Calculated properties

Q: What does r2SCAN+rVV10 give for a free-standing (101) film of 5 cation layers cut from tetragonal (P42/nmc) ZrO2 (indexed on a 3.6 × 3.6 × 5.2 Å cell, with 4 × (O added as a peroxide) on each face per 45 Å² cell) (remark: the same calculation in HSE06 missed its lab check; the k-mesh can miss a band edge)?
A: The ionisation energy (from the bulk band edge, face with the higher vacuum level) is 8.03 eV and the ionisation energy (from the bulk band edge, face with the lower vacuum level) is 7.89 eV.